Calculated properties

Calculations on one impact of a neutral 50 eV Ar atom on adsorbate-free Si0.5Ge0.5(100) with p(2×2) dimer buckling (incident along the normal, aimed at a point 0.1 Å from the highest Si atom, on a line that passes 0.10 Å from Si 0.9 Å below the top and 1.97 Å from Ge 3.1 Å below the top, slab at 0 K, at the moment of the greatest force on the projectile) with PBEsol on r²SCAN geometries (remark: not checked against measurements; one trajectory, not a mean) yield a P.E. w.r.t. the resting slab and a non-interacting projectile of 22.77 eV.